Within r²SCAN+rVV10, orthorhombic antipolar Hf₀.₅Zr₀.₅O₂ (space group No. 61, Pbca) containing yttrium on 12.5% of its cation sites and charge-balancing oxygen vacancies on 3.12% of its O sites (no applied stress, one SQS realization with cell contents Hf₁₄Zr₁₄Y₄O₆₂) is found to have an effective coordination number (ECN) of O of 3.4 and a mean bond distance of O to its bonded neighbours of 2.144 Å.
The reaction N-H* + Ru(EtCp)2 → N-Ru(EtCp)* + EtCpH (Ru(EtCp)2 = bis(ethylcyclopentadienyl)ruthenium) on amorphous Si₃N₄ with 4.3×10¹⁴ cm⁻² NH₂ and 4.3×10¹⁴ cm⁻² NH (supercell area of 1.16 nm²) was studied in r²SCAN+rVV10 (remark: one patch of a glass that a learned potential made; the slab has a lower form), where its Bader charge of the reacting N atom at the transition state equals -1.56 e, its Bader charge of the reacting H atom at the transition state equals 0.29 e and its Bader charge of the reacting Ru atom at the transition state equals 0.79 e.
Within transition-state theory on r²SCAN+rVV10, one N2 molecule in amorphous Al2O3 (at one cell's bottleneck, centred 1.65 Å from the nearest atom of the undisturbed glass, closest contact N to Al 1.89 Å) (remark: not checked against measurements; a learned potential made the glass; bonds of the glass change; for the intact gas, which may also react with the glass; the gas only turns or shifts at the saddle; the gas is partly an ion, which semilocal DFT favours; a lower path may be missing; uncertain by an order of magnitude or more; a real film may be far more permeable) is found to have a decadic logarithm of the gas permeability coefficient in mol·m⁻¹·s⁻¹·Pa⁻¹ for that cell at infinite dilution and 25 °C of -108.9, a decadic logarithm of the gas permeability coefficient in mol·m⁻¹·s⁻¹·Pa⁻¹ for that cell at infinite dilution and 200 °C of -74.6 and a decadic logarithm of the gas permeability coefficient in mol·m⁻¹·s⁻¹·Pa⁻¹ for that cell at infinite dilution and 400 °C of -57.2.
gaseous SbH2⁻ (singlet, anion of: antimony dihydride) was studied in ωB97X-D3(BJ), where its Hirshfeld atomic charge of Sb equals -0.74 e and its net charge on each H atom from Hirshfeld population analysis equals -0.13 e.